Within r2SCAN, sodium aluminum fluoride (Na$_{3}$AlF$_{6}$) (Immm) is found to have an Al 3p PDOS per atom integrated over occupied states of 0.5, an Al 3p-band center vs. VBM (occupied states) of -2.77 eV, a F 2p PDOS per atom integrated over occupied states of 5.7 and a F 2p-band center vs. VBM (occupied states) of -1.47 eV.
Rb$_{2}$Zn$_{3}$O$_{4}$ (C2/c) was studied in r2SCAN, where its Rb 4p PDOS per atom integrated over occupied states equals 5.9, its Rb 4p-band center vs. VBM (occupied states) equals -10.44 eV, its Zn 3d PDOS per atom integrated over occupied states equals 9.9, its Zn 3d-band center vs. VBM (occupied states) equals -4.84 eV, its O 2p PDOS per atom integrated over occupied states equals 5.4 and its O 2p-band center vs. VBM (occupied states) equals -2.27 eV.
La$_{2}$Pt$_{3}$As (Fmmm) was studied in r2SCAN, where its La 5d PDOS per atom integrated over occupied states equals 1.9, its DOS-weighted average of E − E$_{F}$ over occupied La 5d states equals -3.11 eV, its La 4f PDOS per atom integrated over occupied states equals 0.2, its DOS-weighted average of E − E$_{F}$ over occupied La 4f states equals -2.26 eV, its Pt 5d PDOS per atom integrated over occupied states equals 9.0 and its DOS-weighted average of E − E$_{F}$ over occupied Pt 5d states equals -3.41 eV.
Within r²SCAN+rVV10, EuYAuTe$_{3}$ (Cmcm) is found to have a Eu 5d PDOS per atom integrated over occupied states of 1.4, a Eu 4f PDOS per atom integrated over occupied states of 7.0, a Eu 4f-band center vs. VBM (occupied states) of -0.17 eV, an Y 4d PDOS per atom integrated over occupied states of 1.9, an Au 5d PDOS per atom integrated over occupied states of 9.7 and an Au 5d-band center vs. VBM (occupied states) of -4.98 eV.
Within r²SCAN+U, Cu$_{2}$Ti$_{3}$V(PO$_{4}$)$_{6}$ (P1) is found to have a Cu 3d PDOS per atom integrated over occupied states of 9.6, a DOS-weighted average of E − E$_{F}$ over occupied Cu 3d states of -1.43 eV, a Ti 3d PDOS per atom integrated over occupied states of 1.9, a DOS-weighted average of E − E$_{F}$ over occupied Ti 3d states of -5.95 eV, a V 3d PDOS per atom integrated over occupied states of 3.0 and a DOS-weighted average of E − E$_{F}$ over occupied V 3d states of -2.87 eV.
ZrCoSn (Pnma) was studied in r2SCAN, where its Zr 4d PDOS per atom integrated over occupied states equals 3.1, its DOS-weighted average of E − E$_{F}$ over occupied Zr 4d states equals -2.14 eV, its Co 3d PDOS per atom integrated over occupied states equals 7.9, its DOS-weighted average of E − E$_{F}$ over occupied Co 3d states equals -1.80 eV, its Sn 5s PDOS per atom integrated over occupied states equals 1.3 and its DOS-weighted average of E − E$_{F}$ over occupied Sn 5s states equals -8.22 eV.
ordered Cs$_{0.5}$K$_{0.5}$TlCl$_{4}$ (I$\bar{4}$) was studied in r²SCAN+rVV10, where its Cs 5p PDOS per atom integrated over occupied states equals 6.0, its Cs 5p-band center vs. VBM (occupied states) equals -5.36 eV, its K 3p PDOS per atom integrated over occupied states equals 6.0, its K 3p-band center vs. VBM (occupied states) equals -11.03 eV, its Tl 6s PDOS per atom integrated over occupied states equals 1.0 and its Tl 6s-band center vs. VBM (occupied states) equals -5.60 eV.
NiAlAtO$_{6}$ (P4$_{2}$nm) was studied in r²SCAN+U, where its Ni 3d PDOS per atom integrated over occupied states equals 8.1, its Ni 3d-band center vs. VBM (occupied states) equals -2.32 eV, its Al 3p PDOS per atom integrated over occupied states equals 0.6, its Al 3p-band center vs. VBM (occupied states) equals -4.33 eV, its At 6p PDOS per atom integrated over occupied states equals 1.6 and its At 6p-band center vs. VBM (occupied states) equals -6.20 eV.
Within r2SCAN, SmBi$_{2}$O$_{4}$Cl (P4/mmm) is found to have an O 2p PDOS per atom integrated over occupied states of 5.0, an O 2p-band center vs. VBM (occupied states) of -2.10 eV, a Cl 3p PDOS per atom integrated over occupied states of 5.6 and a Cl 3p-band center vs. VBM (occupied states) of -1.82 eV.
CaMn$_{3}$O$_{6}$ (P2$_{1}$/c) was studied in r²SCAN+U, where its Mn 3d PDOS per atom integrated over occupied states equals 4.9, its Mn 3d-band center vs. VBM (occupied states) equals -4.20 eV, its O 2p PDOS per atom integrated over occupied states equals 5.1 and its O 2p-band center vs. VBM (occupied states) equals -3.79 eV.
Mg2In3Ga4 (P-1) was studied in r2SCAN, where its Ga 4p PDOS per atom integrated over occupied states equals 2.4 and its DOS-weighted average of E − E$_{F}$ over occupied Ga 4p states equals -3.52 eV.
Within r²SCAN+U, NiP$_{2}$O$_{7}$ (P$\bar{1}$) is found to have a Ni 3d PDOS per atom integrated over occupied states of 7.9, a Ni 3d-band center vs. VBM (occupied states) of -3.99 eV, a P 3p PDOS per atom integrated over occupied states of 1.1, a P 3p-band center vs. VBM (occupied states) of -5.34 eV, an O 2p PDOS per atom integrated over occupied states of 4.9 and an O 2p-band center vs. VBM (occupied states) of -3.03 eV.
Within r2SCAN, Sc$_{2}$Rh$_{3}$In (P$\bar{3}$m1) is found to have an In 5p PDOS per atom integrated over occupied states of 2.3 and a DOS-weighted average of E − E$_{F}$ over occupied In 5p states of -3.54 eV.
Mg$_{6}$In$_{5}$ (Cmmm) was studied in r2SCAN, where its In 5s PDOS per atom integrated over occupied states equals 1.5, its DOS-weighted average of E − E$_{F}$ over occupied In 5s states equals -5.47 eV, its In 5p PDOS per atom integrated over occupied states equals 2.9 and its DOS-weighted average of E − E$_{F}$ over occupied In 5p states equals -2.83 eV.
MgGe$_{2}$Te$_{3}$ (Immm) was studied in r²SCAN+rVV10, where its Ge 4s PDOS per atom integrated over occupied states equals 1.9, its Ge 4s-band center vs. VBM (occupied states) equals -7.52 eV, its Ge 4p PDOS per atom integrated over occupied states equals 2.1, its Te 5s PDOS per atom integrated over occupied states equals 1.8, its Te 5s-band center vs. VBM (occupied states) equals -11.46 eV and its Te 5p PDOS per atom integrated over occupied states equals 4.5.
PaSi$_{2}$ (P6/mmm) was studied in r2SCAN, where its Pa 6d PDOS per atom integrated over occupied states equals 3.2, its DOS-weighted average of E − E$_{F}$ over occupied Pa 6d states equals -3.47 eV, its Pa 5f PDOS per atom integrated over occupied states equals 1.8, its DOS-weighted average of E − E$_{F}$ over occupied Pa 5f states equals -0.96 eV, its Si 3p PDOS per atom integrated over occupied states equals 2.6 and its DOS-weighted average of E − E$_{F}$ over occupied Si 3p states equals -4.12 eV.